Calculated properties

CuMg2InTe4 (space group I-42m), element: Cu / r2SCAN+rVV10, harmonic / 1D u_rms(Cu) at 298 K (r2SCAN+rVV10): 0.147 Å